First-principles data

Formula & Space group & Method & Formation energy [eV per atom] \\
\hline
BiCrGeO5 & Fmm2 & r2SCAN+U+rVV10 & -1.60 \\